Calculated properties

RPBE on rescaled r2SCAN geometries run on CoSi (space group P213), free-standing 0.66 nm thick (100) film, 12 atomic layers, both faces Co/Si-terminated and cut 0.87 Å above the next Co/Si layer, with 5.2 N atoms/nm² adsorbed in an ordered layer on the top face (remark: not checked against measurements) finished: adsorption energy per N atom relative to ½ N2 (negative = bound, no ZPE) = 0.45 eV
r2SCAN run on RuAl (space group Pm-3m), free-standing 1.05 nm thick (110) film, 5 atomic layers, with 7.9 N atoms/nm² adsorbed in an ordered layer on the top face (remark: not checked against measurements; magnetic here, unlike the bulk, perhaps spuriously) finished: adsorption energy per N atom relative to ½ N2 (negative = bound, no ZPE) = -0.18 eV
RPBE on rescaled r2SCAN geometries run on NiSi (space group #62), free-standing (001) slab, 0.84 nm thick,, 12 atomic layers, both faces Si-terminated and cut 0.59 Å above the next Ni layer, with 5.9 N atoms/nm² adsorbed in an ordered layer on the top face (remark: not checked against measurements) finished: adsorption energy per N atom relative to ½ N2 (negative = bound, no ZPE) = 0.24 eV
PBEsol on rescaled r2SCAN geometries run on Ru (space group #194), free-standing (0001) slab, 2.99 nm thick,, 14 atomic layers, with 7.9 N atoms/nm² adsorbed in an ordered layer on the top face (remark: not checked against measurements) finished: adsorption energy per N atom relative to ½ N2 (negative = bound, no ZPE) = -0.85 eV
PBEsol on rescaled r2SCAN geometries run on Mo (space group #229), free-standing (110) slab, 1.12 nm thick,, 5 atomic layers, with 7.1 N atoms/nm² adsorbed in an ordered layer on the top face (remark: not checked against measurements) finished: adsorption energy per N atom relative to ½ N2 (negative = bound, no ZPE) = -1.72 eV
PBEsol on rescaled r2SCAN geometries run on CuAl2 (space group #140), free-standing (110) slab, 0.57 nm thick,, 5 atomic layers, both faces Al-terminated and cut 1.35 Å above the next Al layer, with 4.9 N atoms/nm² adsorbed in an ordered layer on the top face (remark: not checked against measurements) finished: adsorption energy per N atom relative to ½ N2 (negative = bound, no ZPE) = -0.90 eV
RPBE on rescaled r2SCAN geometries run on WSi2 (space group #139), free-standing (110) slab, 0.68 nm thick,, 3 atomic layers, with 5.6 N atoms/nm² adsorbed in an ordered layer on the top face (remark: not checked against measurements) finished: adsorption energy per N atom relative to ½ N2 (negative = bound, no ZPE) = -0.22 eV
r2SCAN run on Al (space group #225), free-standing (111) slab, 1.15 nm thick,, 5 atomic layers, with 7.3 N atoms/nm² adsorbed in an ordered layer on the top face (remark: not checked against measurements) finished: adsorption energy per N atom relative to ½ N2 (negative = bound, no ZPE) = -1.47 eV
PBEsol on rescaled r2SCAN geometries run on Ta (space group #229), free-standing (110) slab, 1.17 nm thick,, 5 atomic layers, with 6.5 N atoms/nm² adsorbed in an ordered layer on the top face (remark: not checked against measurements) finished: adsorption energy per N atom relative to ½ N2 (negative = bound, no ZPE) = -2.24 eV
RPBE on rescaled r2SCAN geometries run on Cu (space group Fm-3m), free-standing 0.76 nm thick (110) film, 6 atomic layers, with 5.5 N atoms/nm² adsorbed in an ordered layer on the top face (remark: not checked against measurements) finished: adsorption energy per N atom relative to ½ N2 (negative = bound, no ZPE) = 1.46 eV
RPBE on rescaled r2SCAN geometries run on MoSi2 (space group #139), free-standing (110) slab, 0.68 nm thick,, 3 atomic layers, with 5.6 N atoms/nm² adsorbed in an ordered layer on the top face (remark: not checked against measurements) finished: adsorption energy per N atom relative to ½ N2 (negative = bound, no ZPE) = -0.26 eV
PBEsol on rescaled r2SCAN geometries run on Ir (space group #225), free-standing (110) slab, 1.09 nm thick,, 8 atomic layers, with 9.5 N atoms/nm² adsorbed in an ordered layer on the top face (remark: not checked against measurements) finished: adsorption energy per N atom relative to ½ N2 (negative = bound, no ZPE) = 0.31 eV
PBEsol on rescaled r2SCAN geometries run on NiSi2 (space group Fm-3m), free-standing 0.62 nm thick (111) film, 6 atomic layers, both faces Si-terminated and cut 0.78 Å above the next Ni layer, with 8 N atoms/nm² adsorbed in an ordered layer on the top face (remark: not checked against measurements) finished: adsorption energy per N atom relative to ½ N2 (negative = bound, no ZPE) = 1.14 eV
r2SCAN run on NiAl (space group #221), free-standing (111) slab, 1.07 nm thick,, 13 atomic layers, both faces Al-terminated, with 7.1 N atoms/nm² adsorbed in an ordered layer on the top face (remark: not checked against measurements) finished: adsorption energy per N atom relative to ½ N2 (negative = bound, no ZPE) = -0.22 eV
r2SCAN run on RhAl (space group Pm-3m), free-standing 1.05 nm thick (110) film, 5 atomic layers, with 8 N atoms/nm² adsorbed in an ordered layer on the top face (remark: not checked against measurements; magnetic here, unlike the bulk, perhaps spuriously; the adsorbed layer is unstable against desorbing as molecules) finished: adsorption energy per N atom relative to ½ N2 (negative = bound, no ZPE) = 0.62 eV
r2SCAN run on Rh (space group #225), free-standing (111) slab, 1.1 nm thick,, 5 atomic layers, with 8 N atoms/nm² adsorbed in an ordered layer on the top face (remark: not checked against measurements; magnetic here, unlike the bulk, perhaps spuriously; the adsorbed layer is unstable against desorbing as molecules) finished: adsorption energy per N atom relative to ½ N2 (negative = bound, no ZPE) = 0.03 eV
PBEsol on rescaled r2SCAN geometries run on W (space group #229), free-standing (110) slab, 0.67 nm thick,, 3 atomic layers, with 7 N atoms/nm² adsorbed in an ordered layer on the top face (remark: not checked against measurements) finished: adsorption energy per N atom relative to ½ N2 (negative = bound, no ZPE) = -1.90 eV